DFT results

Task: estimate the r²SCAN+rVV10 result for the etch step (*Si)(*SiF)SiF2 + H(g) → (*Si)SiHF2 + *SiF• (H• breaking the Si-Si chain bond; once the site has reacted with 1 F2) on F-terminated Si(110) (one F per surface Si atom) (cell area 1.25 nm²).
Answer: Δμ⊥ per cell (initial surface → adsorbed products, outward positive) 0.09 e Å

Task: estimate the r²SCAN+rVV10 result for the etch step (*O)3HfF + H2O(g) → (*O)2HfF(OH)···*OH (H2O adding across the Hf-O back bond; Hf in place of the reacting Si atom) on α-cristobalite SiO2(101) surface with 4.9 single silanols/nm² (cell area 1.63 nm²).
Answer: Δμ⊥ per cell (initial surface → adsorbed products, outward positive) 0.07 e Å

Q: What does r²SCAN+rVV10 give for the etch step (*N)3SiF + HCl(g) → (*N)2SiClF + *NH (HCl breaking the Si-N back bond) on amorphous Si3N4 with 4.3 × 10¹⁴ F/cm² and 4.3 × 10¹⁴ NH/cm² (central Si with r(Si–F) = 1.58 Å and r(Si–N) = 1.73, 1.77, 1.80 Å before reaction, scissile bond 1.77 Å, A_cell = 1.16 nm²) (remark: its edge-sharing tetrahedra may be unusually reactive; one patch of a glass that a learned potential made; one site of one small amorphous model; the surface is metastable, as it has a lower form)?
A: The Δμ⊥ per cell (initial surface → adsorbed products, outward positive) is 0.08 e Å.

Q: What does r²SCAN+rVV10 give for the etch step F2(g) → F (on the site's neighbour Ge) + F (on the site's neighbour Ge), with the surface's Ge-Ge parted (the first reaction of F2 near the Si-Ge back bond of (*Ge)(*GeH)(*Si)SiH) on H-covered Si0.5Ge0.5(100) surface (2×1, 1 H on each dimer atom) (at a site with one Si that starts bonded to H at 1.49, Si at 2.36, Ge at 2.40 and Ge at 2.45 Å, 1.22 nm² cell) (remark: one random arrangement of the alloy)?
A: The Δμ⊥ per cell (initial surface → adsorbed products, outward positive) is -0.38 e Å.